Calculated properties

CAM-B3LYP gives MgSn2Se3 (C2/c) (remark: doubtful: it includes the strain energy of another functional's geometry) a relative energy vs. Immm ordering of 4.474 meV atom⁻¹.